First-principles data

Formula & Space group & System & Theory & Remark & Calculated band gap [eV] & measured \\
\hline
HoCo3B2 & No. 191 & uniaxial strain ∥ [11-20]: +3% & OFR2 & - & 0.00 & - \\
rhombohedral molybdenum disulphide & - & P = 4 GPa & HSE06+D3(BJ) & - & 0.98 & - \\
Ca3CdO4 & Cmmm & - & PBEsol+D3 & - & 2.59 & - \\
GaAl$_5$Sb$_6$ & Pmm2 & - & HSE06 hybrid DFT & - & 1.55 & - \\
Rb$_2$CuAgZn$_2$Se$_4$ & C2/m & - & HLE17 & - & 2.60 & - \\
Co$_4$Ni & Immm & biaxially strained by +2.4% in the (100) plane & LDA+SOC & - & 0.00 & - \\
RuAl$_3$ & Pm$\bar{3}$n & - & PBEsol+DMFT & - & 0.00 & - \\
MnCoNiCd & F$\bar{4}$3m & - & HSE06 hybrid DFT & - & 0.00 & - \\
rocksalt germanium monoselenide & - & - & r2SCAN+rVV10 & - & 0.00 & GeSe (orthorhombic, Pnma): band gap = 1.1 eV (indirect) \\
stannite Ag$_2$CdGeSe$_4$ & I$\bar{4}$2m & - & HISS & - & 1.23 & - \\
AgAu2AsS4 & I-42m & - & HISS+SOC & - & 0.60 & - \\
RbClF & I4/mmm & - & LAK & - & 3.73 & - \\
ceria (CeO2) & Fm-3m & - & HSE06 hybrid DFT & - & 3.51 & band gap = 3.2 eV (approximate value) \\
GaAlNAs & P222$_1$ & +2% biaxial strain parallel to (010), zero out-of-plane strain & rSCAN & - & 0.00 & - \\
SrLa$_2$SnO$_6$ & R$\bar{3}$ & -3% uniaxial strain parallel to [11$\bar{2}$0] & DD-RSH-CAM & - & 6.71 & - \\
1T-silicon ditelluride & - & +2% uniaxial strain parallel to [11$\bar{2}$0] & HSE06+D3(BJ) & - & 0.00 & - \\
Ti$_5$Mo$_3$ & Im$\bar{3}$m & - & DFT-LDA & - & 0.00 & Ti0.625Mo0.375 (alloy, bcc, Im-3m): band gap = 0 eV (a metal, no gap) \\
Ag$_2$CuAl$_3$ & P3m1 & - & HSE06 hybrid DFT & - & 0.00 & - \\
BaCdIn$_3$ & I4mm & - & HSEsol & - & 0.00 & - \\
TiNbSi$_2$ & Pmc2$_1$ & - & TPSS & - & 0.00 & - \\
AuCu$_2$SbS$_4$ & I$\bar{4}$2m & +2% [001] uniaxial strain, lateral dimensions fixed & MGGAC & - & 0.00 & - \\
TaMo$_3$S$_4$Se$_2$Te$_2$ & P3m1 & - & optB88-vdW & - & 0.00 & - \\
MgSc$_2$Ir & P4/mmm & keeping the MgSc$_2$Ni lattice & SCAN+rVV10 & - & 0.00 & - \\
ScRuIn & I4mm & - & DFT-LDA & doubtful: the gap is so narrow that the bands may be crossed or inverted & 0.09 & - \\